First-principles data

Within r2SCAN+rVV10, a surface O atom (bonded to 2 Ga, and to C of the adsorbate; 0.9 Å above the adsorbate-free surface's top heavy atom) beside intact adsorbed acetic acid on bare (010)-oriented β-Ga2O3 surface (coverage = 0.73/nm2) (remark: the surface is metastable, as it has a lower form; at best metastable, as a reacted form is lower; a bond of the surface opens) is found to have a smallest bonded O–Ga distance of 1.91 Å, a largest bonded O–Ga distance of 1.99 Å and a d(O–C_ads) of 1.47 Å.